Calculated properties

| Formula | Symmetry | Case | Functional | Remark | Result |
|---|---|---|---|---|---|
| Ga₄Ti₂Tb | I4/mmm | - | PBEsol | - | heat of formation -0.58 eV atom⁻¹ |
| Pd₂₀Te₇ | R3̄ | - | PBEsol | - | density of states within about 0.4 eV of the Fermi energy 0.445 states/eV per atom |
| TaNb2Mn3 | P4/mmm | neutral H interstitial, 24-atom cell, from the pure elements | AM05 | doubtful: it includes the strain energy of another functional's geometry | ΔEf 0.11 eV |
| Ga₄V₂Sc(101) | I4/mmm | d_slab = 4.0 Å | WC | doubtful: it includes the strain energy of another functional's geometry | surface energy per unit area 1.63 J m-2 |